DFT results

KTaOCl4 in C2 | HSE06+D3 | magnetic moment per atom: 0.00 μB per atom
Zn₅TeSe₄ in I4̄ | DFT-LDA | magnetic moment per atom: 0.00 μB per atom
Y2RhZn in P21/m | r2SCAN meta-GGA | magnetic moment per atom: 0.00 μB per atom
Rh₃Sm in P6₃/mmc | r2SCAN meta-GGA (remark: 4f moments left out) | magnetic moment per atom: 0.00 μB per atom
PtNi₃Sb₈ in P2/m | r2SCAN meta-GGA | magnetic moment per atom: 0.00 μB per atom
CaF2-type UN₂ | r²SCAN+rVV10 | magnetic moment per atom: 0.00 μB per atom
Zn4Ti5GeO16 in Cm | r²SCANh | magnetic moment per atom: 0.00 μB per atom
Zn₅Rb₂As₄ in Cmcm | r²SCANh | magnetic moment per atom: 0.00 μB per atom
TlHgTi₆ in Pm3̄ | r2SCAN meta-GGA | magnetic moment per atom: 0.00 μB per atom
Cd2GeS4 in I-42m | r2SCAN meta-GGA | magnetic moment per atom: 0.00 μB per atom
Nb₄KO₆ in P4/mmm | r2SCAN meta-GGA | magnetic moment per atom: 0.00 μB per atom
V-phase AlSc₂Si₂ | r²SCAN+rVV10 | magnetic moment per atom: 0.00 μB per atom
TaCd₃Hg₈Te₈S₄ in Cm | r²SCAN+rVV10 | magnetic moment per atom: 0.00 μB per atom
Al₄Np in Imma | r2SCAN meta-GGA | magnetic moment per atom: 0.00 μB per atom
murdochite-type MnNi₆O₈ | r2SCAN meta-GGA (remark: the magnetic order is undecided) | magnetic moment per atom: 0.20 μB per atom
TaON in C2/m | r2SCAN meta-GGA | magnetic moment per atom: 0.00 μB per atom